Task: estimate the TASK result for an interface-adjacent H interstitial in the Al₂O₃/GaN(0001) heterostructure (4.6 Å into the amorphous Al2O3 from interface 2, the N face, (000-1), of GaN against Al2O3, bonded to 1 O at charge +1, bonded to 1 Al at charge -1) (remark: one site in one model; a metastable level in HSE06; the same calculation in HSE06 missed its lab check).
Answer: Et − Ev (0/-1), GaN 0.34 eV

Q: What does RPBE give for the Al vacancy on Al-terminated D513 Ni2Al3(0001) (ideal cut, lowest-energy termination) (remark: the same calculation in r2SCAN missed its lab check on pure metals' adatoms; this ideal face wouldn't be stable in equilibrium)?
A: The saddle-point energy for migration relative to the initial site is 1.11 eV and the diffusion activation energy including the defect formation energy, for the stoichiometric crystal at 300 °C is 2.40 eV.

Task: estimate the r²SCAN+rVV10 on rescaled r²SCAN geometries result for interstitial H in ScAl (Pm-3m) (most stable site, H next to 2 Al and 4 Sc, H taken from H2 gas) (remark: not checked against measurements).
Answer: solution energy without ZPE correction 0.19 eV and heat of solution with the ZPE correction calculated in r2SCAN 0.20 eV

Q: What does PBE0-D3(BJ) give for the gas-phase reaction PCl2(NMe2) → PCl2 + NMe2?
A: The P-L bond length in the reactant (L = leaving ligand, bound through N) is 1.656 Å, the sum of Wiberg-Mayer bond orders to the leaving ligand is 1.03, the inverse compliance constant of the breaking bond is 416 N/m, the total Bader charge of the departing ligand in the reactant complex is -0.64 e and the De (frozen fragment geometries) is 312 kJ mol⁻¹.

Task: estimate the LAK on r²SCAN geometries result for a 3C-SiC crystal (F-43m) with 1.8×10²¹ gallium atoms per cubic centimeter incorporated on 3.7% of its silicon sites (periodic array of neutral dopants, at the undoped r2SCAN lattice, no spin-orbit coupling) (remark: not checked against measurements).
Answer: band velocity at EF normalised to the undoped value after correction for band folding by the dopant array 0.90, spectral weight of the unfolded band at the Fermi surface 76 %, Ga contribution to the band at the Fermi level 7.6 % and replaced-atom character of the undoped band at the Fermi surface 1.0 %

Q: What does B3LYP-D4/C-PCM give for the second intermediate in the aqueous oxidation of the Si-Si bond of SiH2(OH)-Si(SiH3)2GeH3 (a cluster model of SiGe) by H2O2 (3 further explicit waters, etchant at 1 mol/L, multistep oxidation; at this point: adduct)?
A: The d(Si–Si) for the bond to the leaving group is 2.359 Å.

Q: What does HSE06 give for m-phase HfO₂ (P21/c) containing aluminum at 3.12% and niobium at 3.12% of all cations (stress-free, one quasi-random Hf30AlNbO64 cell) (remark: not checked against measurements)?
A: The average high-frequency dielectric constant ε∞ is 4.29.

Q: What does HSE06 give for Be on B's site in BN (F-43m) (in its lowest form at each charge) (remark: not checked against measurements)?
A: The change in defect formation energy at -1.5% volumetric strain under hydrostatic deformation, charge state -1, Fermi level at the VBM is 102 meV, the change in defect formation energy at +1.5% volumetric strain under hydrostatic deformation, charge state -1, Fermi level at the VBM is -103 meV, the E_form(ε_biax = -2%) − E_form(ε_biax = 0), (001) plane, q = -1, EF = EV is 95 meV, the E_form(ε_biax = +2%) − E_form(ε_biax = 0), (001) plane, q = -1, EF = EV is -407 meV, the ΔE^f (q = -1, EF = Ev, σ ∥ [110], ε = -1%) is -1 meV and the ΔE^f (q = -1, EF = Ev, σ ∥ [110], ε = +1%) is -102 meV.